Computed values

alpha-HfNCl was studied in PET-MAD-S 1.6+D3(BJ) (machine-learned potential), where its mean atomic volume equals 19 Å³ per atom. A neutral missing Ga atom (V_{Ga}) (site 1 of 2) in Ga2AlAs3 (P3m1) (24-atom cell, from the pure elements) was studied in revPBE+D3(BJ) (remark: doubtful: it includes the strain energy of another functional's geometry), where its formation energy equals 3.4 eV. the InGaAsSb (11-20) surface (R3m) (8.6 Å film) was studied in DFT (PBE), where its ionization energy equals 4.6 eV. ZrPtS2Se2 (Pm) was studied in rev-vdW-DF2, where its mean interlayer spacing ⟨d⟩ equals 5.915 angstrom. Within PBE0@PBE, WMoS3Se (P3m1) is found to have a computed width of the largest electronic gap close to E_F of 1.895 eV and a computed energy gap between occupied and unoccupied states of 1.895 eV. the B1 AlN (001) surface (14.2 Å film) was studied in r2SCAN+rVV10, where its surface energy σ equals 1.8 J/m². Within DFT (PBEsol), the LiBiSeTe (100) surface (Pmn21) (4.5 Å film) is found to have an electron affinity of 3.7 eV. Li3AlGa2S3Se3 (Cm) was studied in r2SCAN+SOC (remark: doubtful: it includes the strain energy of another functional's geometry), where its heat of formation equals -1.1 eV/atom. the bcc Fe (001) surface (Im-3m) (4.2 Å film) was studied in r2SCAN+rVV10 (remark: doubtful: it includes the strain energy of another functional's geometry), where its surface energy σ equals 2.7 J/m². When Fe (Im-3m) is measured, the mean surface energy is 1.95 J/m² (in ultra high vacuum or helium). Within DFT (PBE), the L12 LaPd3 (111) surface (Pm-3m) (7.2 Å film) (remark: doubtful: it includes the strain energy of another functional's geometry) is found to have a surface energy σ of 1.1 J/m². Within DFT (PBEsol), a Mn substitutional on Sc (Mn_{Sc}) (site 1 of 2) in Sc2PbSnO6 (R3) (1 in 6) is found to have an a of 5.521 angstrom, a cell parameter along the c axis of 14.51 angstrom, a mean dopant–neighbour distance over the 6 closest atoms of 2.040 angstrom and a ΔV_atom/V_atom of -1.617 %. Neutral N in an interstitial position (N_{i}) in ZrNbC2 (R-3m) (28-atom cell) was studied in DFT (PBE), where its maximum atomic displacement in the host lattice equals 0.182 angstrom. the Li5TlIn (11-20) surface (R3m) (4.6 Å film) was studied in DFT-LDA, where its work function φ equals 3.2 eV. Within r2SCAN meta-GGA, Cd2Zn2PbGeO8 (Pmm2) is found to have a computed band-gap energy of 0.7 eV. the ordered Ga0.25Al0.75N (010) surface (Cm) (4.7 Å film) was studied in DFT (PBE), where its electron affinity equals 3.7 eV. Within DFT (PBEsol), the (100) surface of ZrTiO4 (I-4m2) (7.8 Å film) (remark: doubtful: it includes the strain energy of another functional's geometry) is found to have a surface energy σ of 0.7 J/m². Within CHGNet 0.3.0 (machine-learned potential), ordered Mg0.25Cd0.75F2 (Pm-3m) (remark: doubtful: the cell and its end members may not have kept one structure) is found to have a mixing energy relative to CdF2 and MgF2 in the Fm-3m structure of 29.11 meV/atom. the Mg2Sn (10-10) surface (P-62m) (19.4 Å film) was studied in AM05, where its work function φ equals 3.3 eV. Within HSE06+D3(BJ)-ATM, a (11-20) film of ordered Mg0.5Zn0.5Se (about 8 Å thick ({110} on the underlying cubic axes), with O for the outermost Se) is found to have a computed direct band gap of 2.724 eV. A sheet of HfTe2 (P-3m1) (2 layers) was studied in r2SCAN meta-GGA, where its work function φ equals 4.8 eV. A neutral Se-on-Pb antisite (site 3 of 3) in PbSnSe2 (P1) (24-atom cell, from the pure elements) was studied in PET-OMAD-S (machine-learned potential), where its formation energy equals 1.9 eV. Within SevenNet-0 (machine-learned potential), Ta2NbC3 (I4/mmm) is found to have a heat of formation of -0.6 eV/atom. A sheet of Bi2Sb2S3Te3 was studied in HSEsol, where its ionization energy equals 5.8 eV. Within DFT (PBEsol), a Sr substitutional on La (Sr_{La}) in LaB6 (Pm-3m) (1 in 4) (remark: doubtful) is found to have a substitution energy of 0.8 eV.